DFT results

We ran derived from AMSET without the carriers' screening of phonons (r2SCAN's bands fitted to HSE06's, with spin-orbit coupling), and from the phonons' Boltzmann equation (r2SCAN) on MgAg₂GeSe₄ in I-42m (temperature: 900, bands: hse06, carriers: holes, doping: 19) and found that its ZT_max (p-type, T = 900 K, κ_ph scaled from 300 K) is 1.70.
When chalcopyrite SnMgSb₂ (temperature: 300) is calculated with derived from AMSET without the carriers' screening of phonons (r2SCAN's bands fitted to HSE06's, with spin-orbit coupling), and from the phonons' Boltzmann equation (r2SCAN), the ZT_max (p-type, T = 900 K, κ_ph scaled from 300 K) is 0.79.
We ran derived from AMSET without the carriers' screening of phonons (r2SCAN's bands fitted to HSE06's, with spin-orbit coupling), and from the phonons' Boltzmann equation (r2SCAN) on Bi₂Mg₃ in I-42d (temperature: 300) and found that its ZT_max (p-type, T = 900 K, κ_ph scaled from 300 K) is 1.30.
When NaBiTeSe in R3m (temperature: 900, bands: hse06, carriers: holes, doping: 19) is calculated with derived from AMSET without the carriers' screening of phonons (r2SCAN's bands fitted to HSE06's, with spin-orbit coupling), and from the phonons' Boltzmann equation (r2SCAN+rVV10), the ZT_max (p-type, T = 900 K, κ_ph scaled from 300 K) is 1.66.
We ran derived from AMSET without the carriers' screening of phonons (r2SCAN's bands fitted to HSE06's, with spin-orbit coupling), and from the phonons' Boltzmann equation (r2SCAN+rVV10) on InY₃Se₆ in Cmc2₁ and found that its ZT_max (p-type, T = 900 K, κ_ph scaled from 300 K) is 0.38.